* PtPdGe2 (100) surface (space group Pmn2_1, no. 31), 9.1 Å thick layer: DFT-r2SCAN work function 4.8 eV
* RhSi (010) surface (space group P2_1/c, no. 14), 9.2 Å thick layer: DFT-PBE work function 4.6 eV
* Ni3Ga, (111) slab, thickness ~8 Å, Al replacing the outermost Ga atoms: DFT-PBEsol work function 4.9 eV
* fcc Ni (001) surface, 10.4 Å thick layer: DFT-PBEsol work function 5.1 eV [lab value: work function 5.22 eV ((001) face)]
* CaZrGa2Pb2 (010) surface (space group Amm2, no. 38), 8.7 Å thick layer: DFT-PBE work function 3.7 eV
* BiSbTe3, neutral Sb_Te center (next to 4 Bi and 2 Sb) in a sheet, 20 atoms per supercell: DFT-HSE06 work function 5.3 eV
* TaTi2Se6 (space group C2/m), sheet, 1 layer: rVV10 work function 5.1 eV
* PtZnGa8, (010) slab, roughly 12 angstroms thick, using the ordered phase's crystallographic axes, outermost gallium atoms replaced by aluminum: DFT-PBE work function 3.9 eV
* Ga2AlNAs2 (space group I-4m2), (100) surface, 7.5 Å film: DFT-PBE work function 4.7 eV
* face-centered cubic Ti (110) surface, 5.7 Å thick layer: rev-vdW-DF2 work function 3.4 eV [lab value: Ti (P63/mmc): work function 4.3 eV (approximate value)]
* Ti2NbN3 (space group I4/mmm), (001) surface, 6.4 Å film: DFT (LDA) work function 3.3 eV
* Sb4SSe2Te3, As_Se center (6-fold site) in a sheet, 1 in every 4 substituted: DFT-r2SCAN (remark: doubtful) work function 5.2 eV
* Fe4CoNi2 (space group R-3m), (0001) surface, 5.7 Å film: DFT-PBE work function 3.8 eV
* marcasite-type RuSb2 (space group Pnnm), (100) surface, 6.0 Å film: revPBE work function 4.4 eV
* LiRhAl2 (110) surface (space group Fm-3m, no. 225), 12.7 Å thick layer: DFT-PBEsol work function 4.3 eV
* ordered Bi2S0.5Se2.5, Pb_Bi center (site 2 of 4) in a sheet, 1 in every 8 substituted: DFT-PBEsol (remark: doubtful) work function 5.8 eV